DFT results

LDA on r2SCAN+rVV10 geometries run on a shorted capacitor of polar (Pca21) Hf0.5Zr0.5O2 (001) between RuAl(110) electrodes, 8 cation planes thick, ordered alloy, CsCl-type RuAl strained to fit the film, abrupt single-domain model, polarization counted from cubic fluorite, with 1/2 H added for each outermost cation at its top interface, polarized away from the top interface (remark: not checked against measurements) finished: electric field in the film perpendicular to the interfaces (positive in the polarisation direction) = 1.1 MV/cm
TASK on r2SCAN+rVV10 geometries run on ferroelectric Pca2_1 Hf₀.₅Zr₀.₅O₂(001) film sandwiched between Pt(110) electrodes under short-circuit conditions, 8 cation layers thick, ordered alloy, fcc Pt strained to match the film, abrupt interfaces, single domain, polarization relative to cubic fluorite (remark: not checked against measurements; the electrode is strained by up to 5.7%; an electrode reconstructed) finished: electric field in the film perpendicular to the interfaces (positive in the polarisation direction) = 4.9 MV/cm
LDA on r2SCAN+rVV10 geometries run on ferroelectric Pca2_1 Hf₀.₅Zr₀.₅O₂(001) film sandwiched between Cr(110) electrodes under short-circuit conditions, single-domain ordered-alloy slab with 8 cation planes, bcc chromium strained to fit it, atomically abrupt interfaces, polarization measured from the cubic fluorite structure (remark: not checked against measurements; the electrode is strained by up to 5.4%) finished: electric field in the film perpendicular to the interfaces (positive in the polarisation direction) = 1.6 MV/cm
TASK on r2SCAN+rVV10 geometries run on a shorted capacitor of polar (Pca21) Hf0.5Zr0.5O2 (001) on Ti-ended TiN(111) and under Al(111), 8 cation planes thick, ordered alloy, rock-salt TiN and fcc Al strained to fit the film, abrupt single-domain model, polarization counted from cubic fluorite, polarized toward the top interface (remark: not checked against measurements; the top electrode is strained by up to 6.9%; an electrode reconstructed) finished: electric field in the film perpendicular to the interfaces (positive in the polarisation direction) = 4.5 MV/cm
LDA on r2SCAN+rVV10 geometries run on a shorted capacitor of polar (Pca21) Hf0.5Zr0.5O2 (001) between O-ended RuO2(100) electrodes, 8 cation planes thick, ordered alloy, rutile RuO2 strained to fit the film, abrupt single-domain model, polarization counted from cubic fluorite, with 1/2 O removed and 1/2 F added for each outermost cation at its top interface, polarized toward the top interface (remark: not checked against measurements; an electrode reconstructed) finished: electric field in the film perpendicular to the interfaces (positive in the polarisation direction) = -7.0 MV/cm
RPBE on r2SCAN+rVV10 geometries run on a shorted capacitor of wurtzite Zn0.67Mg0.33O (0001) between Si-ended NiSi2(111) electrodes, 8 cation planes thick, ordered alloy with zigzag chains of the rarer cation, fluorite-type NiSi2 strained to fit the film, abrupt single-domain model (remark: not checked against measurements; carriers spilled into the film in r2SCAN+rVV10, so barriers and fields reflect a pinned band edge, not the interface) finished: electric field in the film perpendicular to the interfaces (positive in the polarisation direction) = -0.2 MV/cm
RPBE on r2SCAN+rVV10 geometries run on shorted metal-ferroelectric-metal structure of Pca2_1 ZrO₂(001) with Ta-terminated TaC(111) as top and bottom electrodes, film thickness 8 cation planes, misfit strain taken up by rock-salt TaC, sharp interfaces, no domain walls, P measured from cubic fluorite (remark: not checked against measurements) finished: electric field in the film perpendicular to the interfaces (positive in the polarisation direction) = 4.3 MV/cm
TASK on r2SCAN+rVV10 geometries run on tetragonal P42/nmc Hf₀.₅Zr₀.₅O₂ (100) film sandwiched between Ru(0001) electrodes under short-circuit conditions, 8 cation planes thick, ordered alloy, clamped to the polar phase's lattice, pseudocubic indices, fourfold axis in the plane along the polar phase's long axis, hcp Ru strained to fit the film, abrupt single-domain model (remark: not checked against measurements; the electrode is strained by up to 5.9%) finished: magnitude of E⊥ in the film = 0.4 MV/cm
r2SCAN+rVV10 run on short-circuited IrAl(001)/wz-Ga₀.₆₇Sc₀.₃₃N(0001)/IrAl(001) heterostructure with each electrode terminated by its Ir plane, 8-cation-layer monodomain film, minority cations ordered in zigzag chains, sharp interfaces, CsCl-structure IrAl electrodes strained to the film lattice (remark: not checked against measurements) finished: electric field in the film perpendicular to the interfaces (positive in the polarisation direction) = -1.1 MV/cm
LDA on r2SCAN+rVV10 geometries run on a shorted capacitor of polar (Pca21) HfO2 (001) between Ti-ended TiN(111) electrodes, 8 cation planes thick, rock-salt TiN strained to fit the film, abrupt single-domain model, polarization counted from cubic fluorite, with 1/2 O removed for each outermost cation at its top interface, polarized toward the top interface (remark: not checked against measurements) finished: electric field in the film perpendicular to the interfaces (positive in the polarisation direction) = -2.6 MV/cm
LDA on r2SCAN+rVV10 geometries run on MFM capacitor at 0 V (ferroelectric: Pca21 Hf₀.₅Zr₀.₅O₂ (111), both electrodes: Ir (111)), 6 cation planes thick, ordered alloy, fcc Ir strained to fit the film, abrupt single-domain model, polarization counted from cubic fluorite, with 1/2 O added and 1/2 H added for each outermost cation at its top interface, polarized toward the top interface (remark: not checked against measurements) finished: electric field in the film perpendicular to the interfaces (positive in the polarisation direction) = 4.2 MV/cm
r2SCAN+rVV10 run on MFM capacitor at 0 V (ferroelectric: Pca21 Hf₀.₅Zr₀.₅O₂ (111), both electrodes: Rh (111)), 10 cation layers thick, ordered alloy, fcc Rh strained to match the film, abrupt interfaces, single domain, polarization relative to cubic fluorite (remark: not checked against measurements) finished: electric field in the film perpendicular to the interfaces (positive in the polarisation direction) = 0.4 MV/cm
TASK on r2SCAN+rVV10 geometries run on a shorted capacitor of polar (Pca21) Hf0.5Zr0.5O2 (001) between Ta-ended TaN(111) electrodes, 8 cation planes thick, ordered alloy, rock-salt TaN strained to fit the film, abrupt single-domain model, polarization counted from cubic fluorite, with 1 O added for each outermost cation at its top interface, polarized toward the top interface (remark: not checked against measurements; an electrode reconstructed) finished: electric field in the film perpendicular to the interfaces (positive in the polarisation direction) = -2.7 MV/cm
LDA on r2SCAN+rVV10 geometries run on shorted metal-ferroelectric-metal structure of Pca2_1 ZrO₂(001) with Ti-terminated TiN(111) as top and bottom electrodes, 8 cation planes thick, rock-salt TiN strained to fit the film, abrupt single-domain model, polarization counted from cubic fluorite, with 1 O added for each outermost cation at its top interface, polarized toward the top interface (remark: not checked against measurements) finished: electric field in the film perpendicular to the interfaces (positive in the polarisation direction) = 1.2 MV/cm
PBEsol on r2SCAN+rVV10 geometries run on polar tetragonal (P4mm) PbZr₀.₅Ti₀.₅O₃(001) slab between the (001) faces of two short-circuited iridium electrodes, 16 cation planes thick, ending in (Zr,Ti)O2 below and PbO above, ordered alloy, fcc Ir strained to fit the film, abrupt single-domain model, polarized toward the top interface (remark: not checked against measurements) finished: electric field in the film perpendicular to the interfaces (positive in the polarisation direction) = 0.7 MV/cm
PBEsol on r2SCAN+rVV10 geometries run on ferroelectric orthorhombic (Pca2_1) Hf₀.₅Zr₀.₅O₂(001) sandwiched between short-circuited Co-terminated CoSi₂(001) electrodes, thickness 8 cation planes, ordered alloy, CoSi₂ (fluorite structure) strained to the film, abrupt single-domain model, P relative to cubic fluorite (remark: not checked against measurements; the electrode is strained by up to 5.1%) finished: electric field in the film perpendicular to the interfaces (positive in the polarisation direction) = 8.4 MV/cm
LDA on r2SCAN+rVV10 geometries run on ferroelectric Pca2_1 ZrO₂(111) film sandwiched between Ru(0001) electrodes under short-circuit conditions, 6 cation planes thick, hcp Ru strained to fit the film, abrupt single-domain model, polarization counted from cubic fluorite, with 1/2 O removed and 1/2 N added for each outermost cation at its top interface, polarized away from the top interface (remark: not checked against measurements) finished: electric field in the film perpendicular to the interfaces (positive in the polarisation direction) = 1.8 MV/cm
RPBE on r2SCAN+rVV10 geometries run on a shorted capacitor of tetragonal (P4mm) BaTiO3 (001) between Cr(001) electrodes, 16 cation planes thick, ending in TiO2 below and BaO above, bcc Cr strained to fit the film, abrupt single-domain model, polarized away from the top interface (remark: not checked against measurements; carriers spilled into the film in r2SCAN+rVV10, so barriers and fields reflect a pinned band edge, not the interface) finished: electric field in the film perpendicular to the interfaces (positive in the polarisation direction) = 1.4 MV/cm
PBEsol on r2SCAN+rVV10 geometries run on ferroelectric Pca2_1 Hf₀.₅Zr₀.₅O₂(001) film sandwiched between Mo(110) electrodes under short-circuit conditions, 8 cation planes thick, ordered alloy, bcc Mo strained to fit the film, abrupt single-domain model, polarization counted from cubic fluorite, with Mo in place of all the outermost cations and 1 O added for each outermost cation at its top interface, polarized away from the top interface (remark: not checked against measurements; sensitive to spin; the film became distorted at an interface) finished: electric field in the film perpendicular to the interfaces (positive in the polarisation direction) = -6.5 MV/cm
PBEsol on r2SCAN+rVV10 geometries run on Pca2_1-phase Hf₀.₅Zr₀.₅O₂(001) slab between two HfN(001) contacts held at the same potential, d = 8 cation planes, ordered cation sublattice, B1-phase HfN strained to be commensurate with the film, one domain, abrupt junctions, P referred to the cubic fluorite parent phase (remark: not checked against measurements; the film became distorted at an interface) finished: electric field in the film perpendicular to the interfaces (positive in the polarisation direction) = -5.2 MV/cm
r2SCAN+rVV10 run on ferroelectric Pca2_1 ZrO₂(001) film sandwiched between Mo(110) electrodes under short-circuit conditions, 8 cation planes thick, bcc Mo strained to fit the film, abrupt single-domain model, polarization counted from cubic fluorite, with 1 O added for each outermost cation at its top interface, polarized away from the top interface (remark: not checked against measurements) finished: electric field in the film perpendicular to the interfaces (positive in the polarisation direction) = -1.7 MV/cm
r2SCAN+rVV10 run on short-circuited metal/ferroelectric/metal stack of wurtzite Al₀.₆₇Sc₀.₃₃N (0001) on Pt(111), topped by Au(111), 8 cation planes thick, ordered alloy with zigzag chains of the rarer cation, fcc Pt and fcc Au strained to fit the film, abrupt single-domain model, polarized toward the top interface (remark: not checked against measurements) finished: electric field in the film perpendicular to the interfaces (positive in the polarisation direction) = -1.8 MV/cm
PBEsol on r2SCAN+rVV10 geometries run on a shorted capacitor of wurtzite Al0.67Sc0.33N (0001) between Mo(110) electrodes, 8 cation planes thick, ordered alloy with zigzag chains of the rarer cation, bcc Mo strained to fit the film, single domain, with Mg in place of all the outermost cations at its top interface, polarized away from the top interface (remark: not checked against measurements) finished: electric field in the film perpendicular to the interfaces (positive in the polarisation direction) = -1.6 MV/cm
r2SCAN+rVV10 run on shorted metal-ferroelectric-metal structure of Pca2_1 Hf₀.₅Zr₀.₅O₂(001) with Ti-terminated TiN(111) as top and bottom electrodes, film 8 cation planes thick, ordered alloy, rock-salt TiN strained in-plane to the film, abrupt one-domain model, polarization measured against cubic fluorite, Ta-for-metal substitution in the electrode's first plane at the top interface, polarization toward the top interface (remark: not checked against measurements) finished: electric field in the film perpendicular to the interfaces (positive in the polarisation direction) = 2.1 MV/cm